Q: What does r2SCAN+rVV10 give for the reaction [C2H3O2]* + RuCp2 → C5H5* + [C2H3O2]Ru(C5H5)* (RuCp2 = bis(cyclopentadienyl)ruthenium) at a full inhibitor layer of acetic acid (bound by AcOH → C2H3O2* + ½ H2; 7.6 per nm²) on bare Ru(0001) (1.57 nm² cell) (remark: not checked against measurements; from a constrained structure, not a true saddle)?
A: The transition-state level, with the zero of energy at the separated reactants is 5.70 eV and the activation energy E_a referenced to the adsorbed state is 6.08 eV.

Task: estimate the optB88-vdW//r2SCAN+rVV10 result for the reaction O-H* + MoF6 → O-MoF5* + HF at a full inhibitor layer of ethanol (bound by EtOH + OH* → C2H5O* + H2O; 3.4 per nm²) on a-SiO₂ with an OH site density of 4.1 sites/nm² (1.45 nm² surface unit cell) (remark: not checked against measurements; one patch of a glass that a learned potential made; the slab has a lower form).
Answer: transition-state level, with the zero of energy at the separated reactants 1.10 eV, activation energy E_a referenced to the adsorbed state 1.61 eV, reaction energy with the products still adsorbed, referenced to the separated reactants 0.11 eV and reaction energy from the separated reactants to the separated products 0.45 eV

Q: What does ωB97M-V//r2SCAN+rVV10 give for the reaction InCp → In* + C5H5* (InCp = (cyclopentadienyl)indium) on a-Al₂O₃ with an OH site density of 7.2 sites/nm² (1.11 nm² surface unit cell) (remark: r2SCAN+rVV10 missed its lab check on barriers; a higher saddle may lie on the way; one patch of a glass that a learned potential made; other bonds change too; the slab has a lower form)?
A: The transition-state level, with the zero of energy at the separated reactants is -0.08 eV.

Task: estimate the rev-vdW-DF2//r2SCAN+rVV10 result for the reaction Mo(CO)6 → Mo(CO)5* + CO at a full inhibitor layer of butyltrihydroxysilane (bound by Si(nBu)(OH)3 + NH2* → SiC4H11O3* + NH3; 3.4 per nm²), less one molecule per cell, on a-Si₃N₄ with an areal density of 4.3 per nm² for NH₂ and 4.3 per nm² for NH (1.16 nm² surface unit cell) (remark: not checked against measurements; from a constrained structure, not a true saddle; its edge-sharing tetrahedra may be unusually reactive; one patch of a glass that a learned potential made; the reference layer relaxed to a lower form; the slab has a lower form).
Answer: transition-state level, with the zero of energy at the separated reactants 0.97 eV, activation energy E_a referenced to the adsorbed state 1.71 eV and transition-state energy difference between the inhibited and uninhibited surfaces (inhibited − uninhibited, each at its best site) 0.31 eV

Task: estimate the rev-vdW-DF2//r2SCAN+rVV10 result for the reaction [C4H7O]* + Hf(NMe2)4 → NMe2* + [C4H7O]Hf(NMe2)3* (Hf(NMe2)4 = tetrakis(dimethylamido)hafnium) at a full inhibitor layer of butanal (bound by butanal → C4H7O* + ½ H2; 4.0 per nm²), less one molecule per cell, on bare W(110) surface (1.48 nm² surface unit cell) (remark: not checked against measurements).
Answer: transition-state level, with the zero of energy at the separated reactants 0.70 eV, activation energy E_a referenced to the adsorbed state 1.63 eV and reaction energy with the products still adsorbed, referenced to the separated reactants -0.56 eV

Task: estimate the optB88-vdW//r2SCAN+rVV10 result for the reaction [C4H11O3P]* + Ru(tmm)(CO)3 → [C4H11O3P]Ru(tmm)(CO)2* + CO (Ru(tmm)(CO)3 = tricarbonyl(trimethylenemethane)ruthenium) at a full inhibitor layer of butylphosphonic acid (bound by BuPO3H2 + OH* → PC4H10O3* + H2O; 3.3 per nm²) on a-HfO₂ with an OH site density of 6.7 sites/nm² (1.19 nm² surface unit cell) (remark: not checked against measurements; one patch of a glass that a learned potential made).
Answer: transition-state level, with the zero of energy at the separated reactants 1.49 eV, activation energy E_a referenced to the adsorbed state 2.26 eV, reaction energy with the products still adsorbed, referenced to the separated reactants 1.11 eV and reaction energy from the separated reactants to the separated products 1.29 eV